When Pb3Se2Te(001) surface (Immm) (13.2 Å thick layer) is calculated with r²SCAN, the E_vac − E_CBM is 3.58 eV. When the (100) surface of ZrTiO4 (Pmn21) (5.8 Å film) is calculated with r²SCAN, the E_vac − E_CBM is 3.22 eV. We ran LDA on a (100) surface slab of HfO2 (approx. thickness 12 Å, S instead of the outermost O) and found that its E_vac − E_CBM is 5.30 eV. We ran r2SCAN+D3(BJ)-ATM on ordered GaP0.5Sb0.5(11-20) surface (R3m) (8.3 Å thick layer) and found that its E_vac − E_CBM is 3.93 eV. We ran HSE06@PBE on a two-dimensional (2D) nanosheet of 1T-HfS2 (P-3m1) (layer count 2) and found that its E_vac − E_CBM is 4.83 eV. We ran PBEsol on a two-dimensional (2D) nanosheet of PtSe2 and found that its E_vac − E_CBM is 4.33 eV. We ran PBE on a sheet of MoCrO5S (Pm) (2 layers) (remark: doubtful) and found that its E_vac − E_CBM is 7.32 eV. We ran rVV10 on a two-dimensional (2D) nanosheet of ordered AgBr0.25Cl0.25I0.5 (I4mm) (1-layer) (remark: doubtful) and found that its E_vac − E_CBM is 4.71 eV. When Al2LaO6Sc(100) surface (Imm2) (10.7 Å thick layer) is calculated with PBE (remark: doubtful: the cells may differ in a second way, such as a distortion that only some of them made, so their differences needn't come from the stated change), the E_vac − E_CBM is 2.09 eV. When the (010) surface of Mg4CdO5 (Immm) (8.8 Å film) is calculated with PBE, the E_vac − E_CBM is 2.88 eV. When a two-dimensional (2D) nanosheet of ordered GeS0.5Se0.25Te0.25 (Pm) (1-layer) is calculated with LDA, the E_vac − E_CBM is 3.64 eV. We ran PBEsol+U on ilmenite-type NiO3Ti(0001) surface (18.4 Å thick layer) and found that its E_vac − E_CBM is 6.57 eV. When ordered Sn0.5Ge0.5O2(100) surface (P-421m) (9.2 Å thick layer) is calculated with PBEsol, the E_vac − E_CBM is 6.35 eV. We ran PBE on wurtzite AlAs(10-10) surface (P63mc) (10.5 Å thick layer) and found that its E_vac − E_CBM is 3.77 eV. In experiments on AlAs (zincblende, F-43m), the electron affinity is 3.51 eV (298 K). When beta-N4Si3(0001) surface (P63/m) (7.3 Å thick layer) is calculated with HSE06@PBE, the E_vac − E_CBM is 3.40 eV. In the lab, N4Si3 (amorphous) shows an electron affinity of 2.1 eV. When Ge2Sb2Te5(010) surface (Cm) (6.0 Å thick layer) is calculated with WC, the E_vac − E_CBM is 3.76 eV.